DFT results

According to G₀W₀@r2SCAN, Bi3O4F2 (P42/mnm) has a narrowing of the bands at the Fermi level by G0W0 from r2SCAN of -10 %, an occupied bandwidth by G0W0 from r2SCAN of 6.76 eV and a quasiparticle weight Z at the Fermi level by G0W0 from r2SCAN of 0.56.
At the G₀W₀@r2SCAN level, Sn2Se3 (#164) shows a narrowing of the bands at the Fermi level by G0W0 from r2SCAN of -3 %, an occupied bandwidth by G0W0 from r2SCAN of 8.60 eV and a quasiparticle weight Z at the Fermi level by G0W0 from r2SCAN of 0.70.